| compound | space group | functional | result |
|---|---|---|---|
| Ba2RuPdGa6 | R-3m | r²SCAN | ⟨V$_{Bader}$⟩(Ba) 27.7 Å³; ⟨V$_{Bader}$⟩(Ru) 22.2 Å³; ⟨V$_{Bader}$⟩(Pd) 24.1 Å³; ⟨V$_{Bader}$⟩(Ga) 20.3 Å³ |
| Ge$_{2}$HfNb$_{2}$ | No. 127 | r²SCAN | ⟨V$_{Bader}$⟩(Hf) 15.6 Å³; ⟨V$_{Bader}$⟩(Nb) 16.5 Å³; ⟨V$_{Bader}$⟩(Ge) 18.8 Å³ |